Crystal & Symmetry & Method & Remark & Effective mass of electrons [m0] \\
\hline
BeC4HgN4S4 & I-4, tetragonal & vdW-DF3-opt1 & - & 1.99 \\
Ga5PAs3Sb & Imm2 & vdW-DF & - & 0.04 \\
Cd6S5Se & P-62m, hexagonal & DFT (LDA) & - & 0.09 \\
InS2Y & P63/mmc, hexagonal & hybrid DFT (HSE06) & - & 0.42 \\
AlGaInP3 & Cc, monoclinic & r2SCAN+D3(BJ)-ATM & doubtful & 0.37 \\
As2S2Se2Sr & P1, triclinic & DFT (r2SCAN) & - & 0.35 \\
BaSrCl4 & R-3m & HSE12 & - & 0.39 \\
Cd4GeO8Sn & C2/m, monoclinic & DFT-PBEsol & doubtful: the gap is so narrow that the bands may be inverted & 0.16 \\
Zn2Pb2SeS3 & Pm & DFT-PBEsol & - & 0.45 \\
YHfNbO6 & P-31c & DFT (r2SCAN) & - & 1.62 \\
Ti2Sn3S7Se3 & P3m1 & r2SCAN+D3(BJ) & - & 0.95 \\
Cu2MnI4 & I-42m & hybrid DFT (HSE06) & - & 0.33 \\
PbS4Sr2Zn & P2/m, monoclinic & DFT-PBEsol & - & 0.28 \\
Br4Ca3PbTe2 & Pm, monoclinic & TASK & - & 0.56 \\
Bi2Cs2K2Zn & R-3m, rhombohedral & SOGGA & - & 0.20 \\
HfS8Si2Ti & I-4m2, tetragonal & DFT-PBEsol & doubtful & 1.60 \\
AgLiMoO4 & I-4, tetragonal & BEEF-vdW & - & 1.00 \\
Fr2I5P & I4mm, tetragonal & BEEF-vdW & - & 0.69 \\
KHSe & R3m & DFT (r2SCAN) & - & 0.35 \\
CaGa2O7Sb2 & R32, rhombohedral & DFT-PBEsol & - & 0.91 \\
CaGeMg & F-43m, cubic & DFT-PBEsol & - & 0.33 \\
LiCa2AgI6 & R3 & DFT-PBEsol & - & 0.37 \\
Bi2Mg4O & I4/mmm, tetragonal & TASK & - & 0.27 \\
CdSSe4Zn4 & R3m, rhombohedral & DFT (r2SCAN) & - & 0.13 \\